- bare tungsten(110), reaction Ta(NMe2)5 → Ta(NMe2)4* + NMe2* (Ta(NMe2)5 = pentakis(dimethylamido)tantalum) at a full inhibitor layer of butanethiol (bound by BuSH → C4H9* + S* + ½ H2; 2.7 per nm²), less one molecule per cell,, supercell area 1.48 nm², p_gas = 10 Pa: transition-state theory on r2SCAN+rVV10 (remark: not checked against measurements; a product has no bond to the surface, and might desorb; from a constrained structure, not a true saddle; the inhibitors move aside, over an unknown barrier; with estimated vibrations) log10(k_rev/s⁻¹) at 250 °C 5.8
- amorphous HfO2 surface with an OH density of 6.7 nm⁻², reaction [C2H5O]* + Hf(OtBu)4 → OtBu* + [C2H5O]Hf(OtBu)3 (Hf(OtBu)4 = tetrakis(tert-butoxo)hafnium) at a full inhibitor layer of ethanol (bound by EtOH + OH* → C2H5O* + H2O; 5.9 per nm²), supercell area 1.19 nm², p_gas = 10 Pa: transition-state theory on ωB97M-V//r2SCAN+rVV10 (remark: not checked against measurements; from a constrained structure, not a true saddle; in the adsorbed product the ligand only bridges to the surface; one patch of a glass that a learned potential made; the constraint may raise the top; with estimated vibrations) log10(k_rev/s⁻¹) at 250 °C 9.5
- bare copper(111), reaction C4H9S* + H2 → BuSH + H* at a full inhibitor layer of butanethiol (bound by BuSH → C4H9S* + ½ H2; 6.1 per nm²), supercell area 1.48 nm², p_gas = 10 Pa: transition-state theory on r2SCAN+rVV10 (remark: this method missed its lab check on layers' densities and losses; a higher saddle may lie on the way) log10(k_rev/s⁻¹) at 250 °C 10.1, log10 γ (γ = reaction probability per collision) at 250 °C -13.6
- bare TiN(100) surface, reaction Mo(NtBu)2(NMe2)2 → Mo(NtBu)2(NMe2)* + NMe2* (Mo(NtBu)2(NMe2)2 = bis(tert-butylimido)bis(dimethylamido)molybdenum) at a full inhibitor layer of pyridine (bound by pyridine → C5H4N* + ½ H2; 4.5 per nm²), less one molecule per cell,, supercell area 1.78 nm², p_gas = 10 Pa: transition-state theory on rev-vdW-DF2//r2SCAN+rVV10 (remark: not checked against measurements; a product has no bond to the surface, and might desorb; from a constrained structure, not a true saddle; with estimated vibrations) log10(k_rev/s⁻¹) at 250 °C 10.5
- bare Pt(111), reaction MoO2Cl2 → MoO2Cl* + Cl* at a full inhibitor layer of aniline (bound by aniline → aniline*; 1.8 per nm²), 1.67 nm² cell, gas at 10 Pa: transition-state theory on optB88-vdW//r2SCAN+rVV10 (remark: not checked against measurements; an unconfirmed saddle; with estimated vibrations) log10(k_rev/s⁻¹) at 400 °C 10.5, lg(r_f / s⁻¹) per site, reverse reaction excluded, T = 400 °C 4.2
- bare molybdenum(110), reaction MoO2Cl2 → MoOCl2* + O* at a full inhibitor layer of butylamine (bound by BuNH2 → C4H10N* + ½ H2; 5.9 per nm²), less one molecule per cell,, supercell area 1.54 nm², p_gas = 10 Pa: transition-state theory on optB88-vdW//r2SCAN+rVV10 (remark: not checked against measurements; from a constrained structure, not a true saddle; other bonds change too; the top may be a constrained point on the way into the layer; with estimated vibrations) log10(k_rev/s⁻¹) at 400 °C -9.9
- amorphous Si3N4 with 4.3 NH2 and 4.3 NH per nm², carrying the product of N-H* + Ru(EtCp)(dmpd) → N-Ru(EtCp)* + Hdmpd, reaction Ru(EtCp)* + H2 → RuH(EtCp)* + H* (with that H on an atom that held the fragment), supercell area 1.16 nm², p_gas = 10 Pa: transition-state theory on optB88-vdW//r2SCAN+rVV10 (remark: not checked against measurements; a higher saddle may lie on the way; an unconfirmed saddle; from a constrained structure, not a true saddle; its edge-sharing tetrahedra may be unusually reactive; one patch of a glass that a learned potential made; the precursor's own reaction is doubtful; the reference surface relaxed to a lower form; the slab has a lower form) log10(k_rev/s⁻¹) at 250 °C 5.3
- amorphous SiO2 surface with an OH density of 4.1 nm⁻², reaction Ru(acac)2(CO)2 → Ru(acac)2(CO)* + CO (Ru(acac)2(CO)2 = bis(acetylacetonato)dicarbonylruthenium) at a full inhibitor layer of acetic acid (bound by AcOH + OH* → C2H3O2* + H2O; 3.4 per nm²), supercell area 1.45 nm², p_gas = 10 Pa: transition-state theory on r2SCAN+rVV10 (remark: not checked against measurements; an unconfirmed saddle; one patch of a glass that a learned potential made; the slab has a lower form; with estimated vibrations) log10(k_rev/s⁻¹) at 250 °C 11.1, log10 γ (γ = reaction probability per collision) at 250 °C -19.8
- bare ruthenium(0001), reaction AlH3(NMe3) → AlH2(NMe3)* + H* (AlH3(NMe3) = trihydrido(trimethylamine)aluminium) at a full inhibitor layer of aniline (bound by aniline → C6H6N* + ½ H2; 1.9 per nm²), supercell area 1.57 nm², p_gas = 10 Pa: transition-state theory on optB88-vdW//r2SCAN+rVV10 (remark: not checked against measurements; no path to this product was searched; with estimated vibrations) log10(k_rev/s⁻¹) at 250 °C 12.7
- amorphous Al2O3 with 7.2 F per nm², reaction MoO2Cl2 → MoO2Cl* + Cl* at a full inhibitor layer of aniline (bound by aniline → aniline*; 0.9 per nm²), 1.11 nm² cell, gas at 10 Pa: transition-state theory on ωB97M-V//r2SCAN+rVV10 (remark: not checked against measurements; from a constrained structure, not a true saddle; in the adsorbed product the ligand only bridges to the surface; one patch of a glass that a learned potential made; the constraint may raise the top; the slab has a lower form; with estimated vibrations) log10(k_rev/s⁻¹) at 400 °C 11.0
- amorphous Ta2O5 surface with an OH density of 4.7 nm⁻², reaction O-H* + Ru(chd)(CO)3 → O-Ru(CO)3(chd·H)* (Ru(chd)(CO)3 = tricarbonyl(1,3-cyclohexadiene)ruthenium), supercell area 1.27 nm², p_gas = 10 Pa: transition-state theory on ωB97M-V//r2SCAN+rVV10 (remark: r2SCAN+rVV10 missed its lab check on sticking probabilities; one patch of a glass that a learned potential made; other bonds change too; the slab has a lower form; with estimated vibrations) log10(k_rev/s⁻¹) at 250 °C 3.8
- AlN(0001), with NH2 on three in four of the top Al atoms and NH3 on the rest, reaction N-H* + HfI4 → N-HfI3* + HI, 1.00 nm² cell, gas at 10 Pa: transition-state theory on optB88-vdW//r2SCAN+rVV10 (remark: r2SCAN+rVV10 missed its lab check on sticking probabilities; the adsorbed by-product has given its proton to another atom; the polar slab has an unscreened field) log10(k_rev/s⁻¹) at 250 °C 10.0
- amorphous TiO2 with 4.1 OH per nm², reaction O-H* + Mo(PhEt)2 → O-Mo(PhEt)(PhEt·H)* (Mo(PhEt)2 = bis(ethylbenzene)molybdenum), 1.46 nm² cell, gas at 10 Pa: transition-state theory on optB88-vdW//r2SCAN+rVV10 (remark: r2SCAN+rVV10 missed its lab check on sticking probabilities; a lower path may exist; a spin crossing wasn't calculated; a structure isn't fully relaxed; its electronic state is in doubt; one patch of a glass that a learned potential made; the path was followed in a higher electronic state) log10(k_rev/s⁻¹) at 250 °C 3.4